Calculated properties

Calculations on Hf$_{2}$PdCu$_{2}$ (I4/mmm) with SevenNet-l3i5 (machine-learned potential) yield a compression modulus of 155 GPa. With MACE-MPA-0 (machine-learned potential), we obtain for Ag$_{2}$P$_{2}$O$_{7}$ (C2/m) a compression modulus of 44 GPa. Calculations on IrSbP (P2$_{1}$/c) ((001) biaxial strain, ε = +3%) with DD-RSH-CAM+SOC yield a calculated bandgap of 0.94 eV. With PET-OMAD-S (machine-learned potential), we obtain for TaNbPd$_{3}$ (Cmcm) a Hill shear modulus of 80.46 GPa, a Young's modulus (Voigt–Reuss–Hill average) of 210.8 GPa, a Poisson's ratio (Hill) of 0.310, a polycrystalline longitudinal elastic wave velocity v$_{l}$ of 4.798 km/s, a speed of sound (shear waves, polycrystal) of 2.519 km/s and an elastic-constant Debye temperature T$_{D}$ of 336.1 K.